Simulation summary

HSE06 run on rutile (titanium dioxide), Cr_{Ti} center, charge +1, spin 1/2, about C1 symmetry, nucleus: Ti with 6 O at 1.90 to 2.01 Å, 2.94 Å from the atom with the most spin (remark: not checked against measurements) finished: quadrupole coupling constant eQV_zz/h for titanium-47 = -25.4 MHz, quadrupole asymmetry parameter = 0.25